Relaxed structures from a DFT study of a free-standing (010) film of 6 cation layers cut from polar orthorhombic (Pca21) HfO2; polar axis c, 2×1 cell, bare, doped with 1 La for Hf and 1 interstitial H per 53 Å² cell

They can include metastable forms, forms that only their symmetry keeps from distorting, and reference structures, such as a clean host or a free molecule. Many lattices were held, and may come from another functional. Learned potentials proposed many of the starting structures, and made any amorphous part.

A film (1 H, 23 Hf, 1 La and 48 O atoms), relaxed in r2SCAN+rVV10:
73
Lattice="10.0762 0 0 0 5.2247 0 0 0 30.1" pbc="T T F"
O 9.627 3.352 6.986
O 2.403 3.347 7.052
O 7.398 1.15 7.203
O 4.591 1.026 7.394
Hf 0.909 4.295 7.985
Hf 8.657 2.212 8.25
Hf 3.642 2.487 8.285
Hf 6.149 0.303 8.437
O 9.85 0.604 8.834
O 7.516 3.894 9.143
O 4.948 3.88 9.153
O 2.382 4.079 9.485
O 2.461 1.429 9.579
O 10.064 3.245 9.551
O 7.501 1.255 9.849
O 5.01 1.385 9.852
Hf 8.857 4.923 10.562
Hf 3.69 5.166 10.601
Hf 6.25 2.844 10.654
Hf 1.518 2.723 10.861
O 8.048 3.328 11.625
O 0.575 4.576 11.612
O 5.57 4.597 11.577
O 3.195 3.467 11.76
O 2.92 0.904 12.232
O 8.162 0.644 12.341
O 0.445 1.909 12.336
O 5.642 1.973 12.426
Hf 1.203 0.185 13.348
Hf 6.331 0.172 13.282
Hf 8.756 2.426 13.31
Hf 3.818 2.462 13.414
O 10.053 3.842 14.267
O 5.042 3.866 14.336
O 2.509 4.022 14.305
O 7.538 3.999 14.307
O 5.037 1.224 14.729
O 10.052 1.247 14.701
O 2.508 1.399 14.706
O 7.541 1.369 14.699
Hf 1.221 2.805 15.671
Hf 6.311 2.782 15.668
Hf 3.759 5.071 15.68
Hf 8.815 5.054 15.669
O 8.175 3.257 16.577
O 0.602 4.573 16.6
O 3.01 3.338 16.709
O 5.55 4.493 16.722
O 8.062 0.647 17.387
O 3.142 0.702 17.378
O 0.528 1.89 17.36
O 5.626 1.941 17.396
Hf 8.801 2.38 18.286
Hf 1.334 0.183 18.358
Hf 6.199 0.175 18.397
Hf 3.82 2.555 18.387
O 7.534 3.868 19.139
O 9.996 3.917 19.12
O 2.447 1.579 19.51
O 5.023 3.93 19.485
O 2.438 4.124 19.641
O 4.998 1.306 19.719
O 10.062 1.257 19.839
O 7.56 1.356 19.819
Hf 8.789 4.907 20.533
Hf 6.32 2.817 20.577
Hf 1.18 2.822 20.656
La 3.553 0.428 21.309
O 0.119 4.168 21.694
O 7.261 4.186 21.651
O 2.284 2.051 22.069
O 5.339 2.028 22.22
H 5.537 2.316 23.114

A film (1 H, 23 Hf, 1 La and 48 O atoms), relaxed in r2SCAN+rVV10:
73
Lattice="10.0762 0 0 0 5.2247 0 0 0 30.1" pbc="T T F"
O 9.64 3.344 7.01
O 2.416 3.342 7.074
O 7.412 1.143 7.225
O 4.604 1.019 7.414
Hf 0.922 4.288 8.008
Hf 8.669 2.204 8.273
Hf 3.655 2.48 8.305
Hf 6.162 0.295 8.458
O 9.863 0.596 8.859
O 4.959 3.873 9.172
O 7.529 3.886 9.165
O 2.393 4.071 9.509
O 2.472 1.423 9.599
O 0 3.237 9.576
O 7.513 1.247 9.871
O 5.022 1.378 9.871
Hf 8.869 4.914 10.585
Hf 3.701 5.161 10.622
Hf 6.263 2.836 10.674
Hf 1.531 2.715 10.885
O 8.061 3.319 11.647
O 0.586 4.569 11.638
O 5.583 4.591 11.593
O 3.205 3.464 11.784
O 2.929 0.9 12.252
O 8.176 0.638 12.363
O 0.46 1.905 12.365
O 5.654 1.968 12.445
Hf 6.339 0.164 13.3
Hf 8.77 2.417 13.333
Hf 1.216 0.18 13.374
Hf 3.827 2.457 13.435
O 10.069 3.835 14.302
O 5.048 3.864 14.349
O 2.52 4.022 14.335
O 7.551 3.989 14.317
O 5.043 1.213 14.737
O 10.066 1.241 14.735
O 2.518 1.397 14.729
O 7.553 1.354 14.721
Hf 1.241 2.799 15.71
Hf 6.314 2.768 15.674
Hf 8.828 5.039 15.68
Hf 3.766 5.067 15.709
O 8.181 3.248 16.595
O 0.612 4.57 16.641
O 3.04 3.333 16.731
O 5.555 4.486 16.725
O 8.093 0.633 17.41
O 3.122 0.717 17.407
O 0.558 1.907 17.412
O 5.645 1.928 17.38
Hf 8.776 2.366 18.311
Hf 6.243 0.131 18.389
Hf 1.35 0.18 18.386
Hf 3.835 2.529 18.426
O 7.552 3.855 19.167
O 10.003 3.886 19.157
O 5.038 3.899 19.52
O 5.048 1.243 19.625
O 2.452 4.051 19.591
O 2.524 1.521 19.667
O 10.073 1.218 19.817
O 7.579 1.346 19.89
Hf 1.132 2.819 20.553
Hf 8.751 4.881 20.568
Hf 6.258 2.762 20.702
La 3.826 0.377 21.335
O 0.094 4.065 21.714
O 7.215 4.224 21.672
O 5.011 2.121 22.06
O 1.979 1.872 22.201
H 1.675 2.071 23.09

A film (1 H, 23 Hf, 1 La and 48 O atoms), relaxed in r2SCAN+rVV10:
73
Lattice="10.0762 0 0 0 5.2247 0 0 0 29.3" pbc="T T F"
O 9.642 3.351 7.003
O 2.419 3.327 7.08
O 7.405 1.15 7.224
O 4.599 1.012 7.433
Hf 0.928 4.289 8.002
Hf 8.671 2.208 8.265
Hf 3.657 2.48 8.321
Hf 6.165 0.296 8.465
O 9.869 0.602 8.846
O 4.968 3.869 9.187
O 7.533 3.891 9.164
O 2.403 4.08 9.507
O 2.481 1.428 9.624
O 0.004 3.245 9.567
O 7.521 1.253 9.868
O 5.031 1.374 9.889
Hf 8.88 4.922 10.579
Hf 3.705 5.161 10.639
Hf 6.27 2.838 10.68
Hf 1.527 2.732 10.886
O 8.069 3.326 11.641
O 0.601 4.577 11.629
O 5.585 4.589 11.609
O 3.212 3.452 11.793
O 2.958 0.881 12.289
O 0.46 1.887 12.341
O 8.171 0.636 12.353
O 5.666 1.978 12.466
Hf 6.355 0.169 13.297
Hf 8.784 2.419 13.321
Hf 1.211 0.178 13.389
Hf 3.829 2.451 13.451
O 10.055 3.84 14.241
O 2.522 4.004 14.345
O 7.552 3.992 14.337
O 5.058 3.868 14.396
O 10.056 1.258 14.713
O 7.57 1.357 14.716
O 5.067 1.209 14.768
O 2.52 1.402 14.754
Hf 1.181 2.818 15.713
Hf 6.391 2.77 15.656
Hf 3.772 5.054 15.69
Hf 8.825 5.057 15.738
O 0.536 4.587 16.527
O 8.155 3.269 16.656
O 2.869 3.503 16.875
O 5.4 4.259 16.923
O 3.36 0.89 17.328
O 5.867 1.794 17.366
O 0.464 2.001 17.406
O 8.151 0.6 17.507
Hf 4.151 2.572 18.167
Hf 8.791 2.378 18.421
Hf 6.252 0.095 18.514
La 1.466 0.16 18.471
O 7.534 3.85 19.244
O 10.014 3.824 19.428
O 4.95 1.212 19.642
O 4.974 3.867 19.584
O 2.639 2.164 19.704
O 7.497 1.331 19.925
O 10.018 1.315 20.148
H 3.385 4.015 20.416
Hf 8.743 4.916 20.704
Hf 6.258 2.786 20.786
O 2.628 4.499 20.819
Hf 1.032 2.864 21.041
Hf 3.559 1.122 21.278
O 7.17 4.217 21.736
O 9.97 4.105 22.006
O 5.032 2.057 22.134
O 2.072 1.79 22.297

A film (1 H, 23 Hf, 1 La and 48 O atoms), relaxed in r2SCAN+rVV10:
73
Lattice="10.0762 0 0 0 5.2247 0 0 0 29.4" pbc="T T F"
O 9.62 3.352 7.024
O 2.395 3.321 7.1
O 7.388 1.146 7.243
O 4.58 1.012 7.446
Hf 0.907 4.288 8.022
Hf 8.651 2.206 8.285
Hf 3.638 2.476 8.34
Hf 6.145 0.293 8.482
O 9.852 0.602 8.868
O 4.946 3.868 9.202
O 7.514 3.89 9.182
O 2.383 4.08 9.528
O 2.462 1.429 9.648
O 10.06 3.244 9.588
O 7.501 1.251 9.885
O 5.01 1.374 9.901
Hf 8.86 4.921 10.599
Hf 6.251 2.836 10.697
Hf 3.687 5.16 10.657
Hf 1.505 2.733 10.906
O 5.572 4.591 11.616
O 8.053 3.323 11.66
O 0.578 4.574 11.658
O 3.185 3.455 11.817
O 2.943 0.875 12.313
O 8.16 0.641 12.369
O 0.455 1.888 12.375
O 5.641 1.978 12.476
Hf 6.337 0.174 13.308
Hf 8.774 2.426 13.341
Hf 1.205 0.174 13.415
Hf 3.802 2.453 13.471
O 10.05 3.838 14.282
O 7.535 3.996 14.341
O 5.033 3.878 14.383
O 2.501 4.001 14.392
O 7.556 1.368 14.721
O 5.05 1.22 14.779
O 10.056 1.256 14.754
O 2.509 1.401 14.781
Hf 6.341 2.772 15.655
Hf 3.767 5.064 15.72
Hf 8.817 5.063 15.725
Hf 1.18 2.812 15.776
O 8.128 3.275 16.638
O 0.485 4.542 16.61
O 2.875 3.506 16.918
O 5.444 4.331 16.868
O 3.344 0.878 17.358
O 5.858 1.842 17.39
O 8.149 0.619 17.482
O 0.478 1.971 17.491
Hf 8.759 2.435 18.336
Hf 4.117 2.564 18.265
Hf 6.279 0.077 18.486
La 1.517 0.086 18.553
O 7.571 3.874 19.254
O 5.022 1.192 19.64
O 10.014 3.669 19.584
O 5.066 3.845 19.555
O 2.658 2.095 19.727
O 7.671 1.324 19.934
O 0.155 1.172 20.714
Hf 6.277 2.697 20.779
O 2.486 4.615 20.784
Hf 8.697 4.819 20.823
Hf 1.242 3.074 21.217
H 0.713 0.672 21.349
Hf 3.596 1.011 21.26
O 7.171 4.105 21.805
O 5.18 1.837 22.124
O 9.988 4.139 22.158
O 2.271 1.882 22.376

A film (1 H, 23 Hf, 1 La and 48 O atoms), relaxed in r2SCAN+rVV10:
73
Lattice="10.0762 0 0 0 5.2247 0 0 0 29.1" pbc="T T F"
O 9.91 3.413 7.023
O 2.605 3.59 7.015
O 7.386 1.366 7.124
O 4.691 1.01 7.197
Hf 8.757 2.321 8.131
Hf 3.702 2.422 8.115
Hf 1.116 4.405 8.11
Hf 6.201 0.357 8.29
O 9.775 0.622 8.542
O 7.527 3.94 9.029
O 2.479 1.034 9.139
O 4.983 3.884 9.058
O 2.485 3.639 9.509
O 5.025 1.388 9.732
O 0.009 3.297 9.656
O 7.542 1.308 9.777
Hf 3.721 5.02 10.446
Hf 8.839 5.019 10.402
Hf 6.3 2.852 10.548
Hf 1.536 2.28 10.729
O 0.591 0.407 10.943
O 5.524 4.57 11.529
O 8.044 3.434 11.61
O 3.021 1.11 11.893
O 2.973 3.639 11.859
O 8.276 0.685 12.342
O 5.701 1.986 12.357
O 0.529 2.619 12.444
La 1.165 5.122 13.109
Hf 6.348 0.172 13.199
Hf 3.815 2.451 13.317
Hf 8.77 2.479 13.292
O 5.044 3.856 14.317
O 7.522 4.014 14.296
O 2.558 3.825 14.458
O 5.042 1.159 14.638
O 2.572 1.299 14.642
O 9.933 3.7 14.64
O 7.537 1.356 14.699
O 10.031 1.175 14.776
Hf 1.272 2.599 15.632
Hf 6.316 2.748 15.579
Hf 3.712 5.022 15.688
Hf 8.752 5.083 15.7
O 8.017 3.318 16.694
O 2.839 3.402 16.826
O 0.547 4.67 16.842
O 5.321 4.232 16.893
O 5.639 1.687 17.2
O 3.007 0.776 17.372
O 8.044 0.667 17.482
O 0.44 2.028 17.45
H 0.327 3.941 17.453
Hf 4.069 2.584 18.139
Hf 6.176 0.077 18.442
Hf 8.69 2.399 18.4
Hf 1.34 0.497 18.596
O 7.517 3.884 19.248
O 10.019 4.078 19.22
O 4.886 1.205 19.544
O 2.516 2.092 19.511
O 4.969 3.844 19.514
O 7.44 1.38 19.906
O 10.02 1.451 19.961
O 2.293 4.748 20.263
Hf 8.654 4.991 20.639
Hf 6.174 2.802 20.786
Hf 1.102 3.127 20.827
Hf 3.45 1.04 21.088
O 7.127 4.242 21.702
O 9.929 4.185 21.876
O 4.972 1.902 22.027
O 2.109 2.013 22.085

A film (1 H, 23 Hf, 1 La and 48 O atoms), relaxed in r2SCAN+rVV10:
73
Lattice="10.0762 0 0 0 5.2247 0 0 0 29" pbc="T T F"
O 9.696 3.37 6.984
O 2.473 3.468 7.009
O 7.473 1.18 7.189
O 4.67 1.104 7.333
Hf 0.957 4.336 7.989
Hf 3.691 2.551 8.218
Hf 8.716 2.247 8.252
Hf 6.195 0.36 8.403
O 9.884 0.625 8.84
O 4.991 3.945 9.105
O 7.568 3.935 9.137
O 2.482 1.458 9.458
O 2.418 4.08 9.471
O 0.032 3.26 9.559
O 7.538 1.297 9.85
O 5.042 1.45 9.801
Hf 3.712 0.008 10.535
Hf 6.282 2.899 10.615
Hf 8.897 4.949 10.553
Hf 1.595 2.708 10.855
O 0.612 4.61 11.574
O 5.578 4.645 11.574
O 8.057 3.381 11.652
O 3.225 3.578 11.73
O 2.87 1.056 12.06
O 0.421 1.976 12.334
O 8.196 0.669 12.373
O 5.698 2.018 12.357
Hf 1.211 0.237 13.294
Hf 6.354 0.205 13.275
Hf 8.755 2.451 13.312
Hf 3.886 2.599 13.366
O 10.03 3.922 14.285
O 2.464 4.052 14.255
O 2.45 1.525 14.425
O 5.11 3.938 14.404
O 7.564 4.008 14.393
O 5.119 1.358 14.586
O 0.006 1.28 14.786
O 7.598 1.347 14.775
Hf 1.262 2.834 15.526
Hf 6.342 2.758 15.667
Hf 8.858 5.038 15.748
La 3.714 0.104 15.912
O 3.023 2.644 16.623
O 8.218 3.249 16.714
O 0.727 4.558 16.72
O 5.521 1.582 17.187
O 5.557 4.098 17.163
O 8.12 0.644 17.529
O 0.606 1.887 17.483
H 1.195 2.47 17.997
O 3.141 4.824 18.128
Hf 4.091 2.942 18.28
Hf 8.735 2.374 18.495
Hf 6.249 0.201 18.574
Hf 1.293 0.102 18.659
O 7.526 3.828 19.332
O 10.062 3.834 19.271
O 2.502 1.915 19.363
O 4.999 1.58 19.525
O 4.995 4.197 19.927
O 10.042 1.229 19.991
O 7.485 1.333 19.999
O 2.196 4.546 20.492
Hf 8.715 4.84 20.763
Hf 3.645 0.768 20.89
Hf 1.187 2.835 20.931
Hf 6.197 2.79 20.943
O 9.895 3.817 21.922
O 7.208 4.19 21.863
O 5.099 1.599 22.016
O 2.346 1.728 22.005

A film (1 H, 23 Hf, 1 La and 48 O atoms), relaxed in r2SCAN+rVV10:
73
Lattice="10.0762 0 0 0 5.2247 0 0 0 29" pbc="T T F"
O 9.718 3.419 6.989
O 2.481 3.509 7.032
O 7.492 1.215 7.18
O 4.686 1.18 7.35
Hf 0.969 4.378 8.021
Hf 8.748 2.273 8.241
Hf 3.68 2.594 8.255
Hf 6.2 0.426 8.4
O 9.894 0.661 8.863
O 5.006 4.004 9.085
O 7.587 3.994 9.122
O 2.486 1.468 9.484
O 2.435 4.097 9.501
O 0.041 3.288 9.56
O 7.539 1.359 9.828
O 5.042 1.505 9.85
Hf 6.322 2.987 10.506
Hf 3.712 0.028 10.589
Hf 8.908 4.985 10.6
Hf 1.581 2.716 10.877
O 8.043 3.395 11.649
O 0.6 4.583 11.598
O 5.596 4.691 11.573
O 3.225 3.572 11.759
O 2.874 1.058 12.115
O 0.398 1.927 12.301
O 8.164 0.672 12.362
O 5.743 2.106 12.351
H 6.011 2.779 12.997
Hf 6.359 0.157 13.346
Hf 8.772 2.44 13.34
Hf 1.144 0.175 13.369
Hf 3.667 2.584 13.473
O 10.01 3.848 14.328
O 2.418 4.021 14.279
O 5.103 3.868 14.355
O 7.535 3.994 14.376
O 5.042 1.329 14.504
O 2.314 1.47 14.505
O 9.983 1.225 14.737
O 7.527 1.348 14.744
Hf 6.304 2.723 15.742
Hf 1.137 2.739 15.76
Hf 8.832 5.033 15.814
La 3.684 0.063 15.927
O 3.012 2.632 16.588
O 8.163 3.231 16.69
O 0.653 4.537 16.706
O 5.432 1.531 17.152
O 5.508 4.071 17.16
O 0.444 1.787 17.444
O 8.001 0.643 17.501
O 3.07 4.82 18.098
Hf 3.995 2.939 18.311
Hf 8.773 2.357 18.493
Hf 1.234 0.191 18.638
Hf 6.206 0.185 18.592
O 7.499 3.822 19.312
O 10.015 3.901 19.268
O 2.484 1.915 19.379
O 4.972 1.583 19.512
O 4.953 4.188 19.908
O 7.461 1.323 19.98
O 10.004 1.268 20.015
O 2.176 4.585 20.491
Hf 8.682 4.851 20.756
Hf 3.602 0.801 20.911
Hf 6.18 2.79 20.921
Hf 1.161 2.886 20.91
O 7.173 4.193 21.848
O 9.87 3.843 21.921
O 5.087 1.609 22.011
O 2.32 1.79 22.006

A film (1 H, 23 Hf, 1 La and 48 O atoms), relaxed in r2SCAN+rVV10:
73
Lattice="10.0762 0 0 0 5.2247 0 0 0 29.2" pbc="T T F"
O 2.445 3.443 7.048
O 9.667 3.368 7.017
O 7.452 1.171 7.223
O 4.646 1.091 7.371
Hf 0.935 4.329 8.019
Hf 8.692 2.24 8.285
Hf 3.671 2.538 8.26
Hf 6.175 0.348 8.439
O 9.868 0.621 8.877
O 4.97 3.933 9.141
O 7.548 3.927 9.171
O 2.467 1.452 9.511
O 2.397 4.08 9.505
O 0.012 3.257 9.589
O 5.023 1.438 9.836
O 7.519 1.288 9.882
Hf 8.878 4.943 10.588
Hf 3.695 5.221 10.576
Hf 6.262 2.887 10.653
Hf 1.566 2.706 10.888
O 0.583 4.583 11.627
O 5.566 4.641 11.593
O 8.04 3.372 11.683
O 3.206 3.557 11.764
O 2.868 1.024 12.128
O 8.176 0.666 12.399
O 0.409 1.945 12.353
O 5.668 2.011 12.395
Hf 6.339 0.209 13.286
Hf 8.764 2.45 13.34
Hf 1.201 0.202 13.35
Hf 3.827 2.573 13.41
O 2.449 4.018 14.303
O 5.095 3.927 14.398
O 10.026 3.873 14.372
O 7.55 4.022 14.412
O 2.407 1.506 14.503
O 5.096 1.351 14.635
O 10.058 1.246 14.78
O 7.585 1.358 14.796
Hf 1.206 2.77 15.709
Hf 6.333 2.771 15.661
Hf 8.857 5.063 15.76
La 3.697 0.039 15.875
O 3.023 2.611 16.684
O 8.193 3.277 16.719
O 0.77 4.588 16.757
O 5.511 4.081 17.145
O 5.552 1.575 17.248
O 8.096 0.642 17.546
O 0.484 1.864 17.488
O 3.116 4.813 18.186
Hf 4.149 2.76 18.308
Hf 8.792 2.399 18.445
Hf 6.293 0.121 18.566
Hf 1.179 0.287 18.642
H 3.686 0.003 18.855
O 10.048 3.978 19.31
O 7.571 3.839 19.352
O 2.509 1.955 19.499
O 4.875 1.271 19.573
O 5.033 3.95 19.783
O 7.456 1.342 19.991
O 10.01 1.329 20.045
O 2.243 4.664 20.591
Hf 8.675 4.917 20.769
Hf 6.224 2.773 20.935
Hf 1.132 3.007 20.931
Hf 3.476 0.959 21.167
O 7.145 4.223 21.845
O 9.867 3.96 21.968
O 5.05 1.754 22.104
O 2.194 1.962 22.183

A film (1 H, 23 Hf, 1 La and 48 O atoms), relaxed in r2SCAN+rVV10:
73
Lattice="10.0762 0 0 0 5.2247 0 0 0 29.1" pbc="T T F"
O 9.628 3.34 7.017
O 2.403 3.431 7.045
O 7.413 1.143 7.213
O 4.604 1.071 7.349
Hf 0.891 4.299 8.027
Hf 3.626 2.51 8.247
Hf 8.65 2.212 8.281
Hf 6.127 0.323 8.42
O 9.82 0.59 8.878
O 4.923 3.909 9.124
O 7.504 3.902 9.16
O 2.417 1.421 9.496
O 2.354 4.043 9.511
O 10.045 3.221 9.593
O 4.972 1.414 9.813
O 7.466 1.262 9.87
Hf 6.212 2.861 10.632
Hf 8.826 4.916 10.58
Hf 3.647 5.201 10.57
Hf 1.531 2.67 10.894
O 0.525 4.553 11.626
O 5.513 4.618 11.576
O 7.989 3.344 11.677
O 3.14 3.561 11.787
O 2.811 1.023 12.105
O 8.132 0.65 12.384
O 0.376 1.922 12.378
O 5.6 1.993 12.358
Hf 1.184 0.159 13.333
Hf 6.282 0.2 13.262
Hf 8.726 2.438 13.327
Hf 3.805 2.582 13.427
O 2.416 4.021 14.327
O 9.986 3.827 14.396
O 5.066 3.921 14.411
O 7.491 4.002 14.374
O 2.388 1.478 14.494
O 5.083 1.351 14.599
O 10.062 1.154 14.832
O 7.55 1.352 14.766
Hf 1.23 2.725 15.67
Hf 6.292 2.747 15.703
Hf 8.691 5.037 15.721
La 3.746 0.075 15.952
H 0.906 0.168 16.196
O 3.065 2.661 16.629
O 8.209 3.265 16.7
O 0.751 4.607 16.746
O 5.486 1.581 17.205
O 5.582 4.114 17.172
O 8.081 0.687 17.501
O 0.576 1.85 17.467
O 3.135 4.856 18.146
Hf 4.09 2.971 18.327
Hf 8.863 2.41 18.466
Hf 6.282 0.234 18.606
Hf 1.367 0.302 18.783
O 7.608 3.875 19.324
O 0.056 3.979 19.285
O 2.58 1.992 19.466
O 5.048 1.621 19.566
O 5.05 4.225 19.919
O 7.553 1.381 19.971
O 0.017 1.36 20.083
O 2.269 4.691 20.585
Hf 8.764 4.924 20.759
Hf 6.287 2.855 20.927
Hf 3.708 0.9 21.013
Hf 1.244 2.977 20.972
O 7.252 4.278 21.85
O 9.945 3.938 21.955
O 5.208 1.705 22.071
O 2.422 1.909 22.083
